{"formula": "YCuBC", "sg": "P4/nmm", "xc": "LDA", "density of states within about 0.2 eV of the Fermi energy [states/eV per atom]": 0.273, "G_VRH [GPa]": 91.61, "Young's modulus (Voigt–Reuss–Hill average) [GPa]": 230.8, "stiffness matrix element C11 [GPa]": 276.9, "stiffness matrix element C12 [GPa]": 116.8, "stiffness matrix element C13 [GPa]": 93.28}
{"formula": "SrCaGe4O10", "sg": "P1", "xc": "evGW0@r2SCAN", "calculated band-gap energy [eV]": 5.26}
{"formula": "Cu2In3Ga", "sg": "P-4m2", "case": "neutral In vacancy (site 2 of 3), 24-atom cell", "xc": "HISS", "density of states within about 0.4 eV of the Fermi energy [states/eV per atom]": 0.306}
{"formula": "In2Ga2PSb3", "sg": "Amm2", "case": "silicon at the gallium position (next to 4 Sb), 1 in 8", "xc": "SCAN+rVV10", "remark": "doubtful: it includes the strain energy of another functional's geometry", "substitutional energy [eV]": 0.95}
{"formula": "Sc2AsSb", "sg": "P63/mmc", "case": "bismuth at the antimony position, 1 in 8", "xc": "BEEF-vdW", "remark": "doubtful: it includes the strain energy of another functional's geometry", "substitutional energy [eV]": 0.60}
{"formula": "Zr6FeBi2", "sg": "P31m", "case": "Sb substituting for Bi, 1 in 6", "xc": "r2SCAN+SOC", "remark": "doubtful: the cells may differ in a second way, such as a distortion that only some of them made, so their differences needn't come from the stated change", "density of states within about 0.4 eV of the Fermi energy [states/eV per atom]": 0.861}
{"formula": "fluorite-type PtAl2", "sg": "Fm-3m", "case": "(311) face, 10.7 Å film", "xc": "HSE06", "remark": "doubtful: it includes the strain energy of another functional's geometry", "surface energy [J m-2]": 1.82}
{"formula": "Co3Ag2Cu2", "sg": "I4mm", "case": "(100) surface, 5.3 Å film", "xc": "HSE06", "density of states within about 0.2 eV of the Fermi energy [states/eV per atom]": 0.258, "spin polarization near the Fermi level [%]": -6.56, "maximum atom-resolved spin moment [μB]": 2.243}
{"formula": "Ca2FeWO6", "sg": "R3", "case": "Ta substituting for W, 1 in 4", "xc": "r²SCAN", "density of states within about 0.4 eV of the Fermi energy [states/eV per atom]": 0.141, "spin polarization near the Fermi level [%]": -99.91, "net spin magnetic moment per cell [μB]": 17, "maximum atom-resolved spin moment [μB]": 3.775}
{"formula": "Ti4RhPd", "sg": "P4/mmm", "case": "(110) face, 8.6 Å film", "xc": "PBEsol", "calculated band-gap energy [eV]": 0.00}
{"formula": "CsCl-type PdAl", "case": "platinum at the aluminum position, 6.25% Pt", "xc": "r²SCAN", "a [Å]": 3.056, "⟨d⟩ from the doped site to its 8 NNs [Å]": 2.804, "relative change in volume per atom [%]": 0.423}
{"formula": "Sr3Ag2Ga7", "sg": "C2/m", "xc": "r²SCAN", "a [Å]": 9.926, "unit cell dimension b [Å]": 5.731, "unit cell dimension c [Å]": 9.610}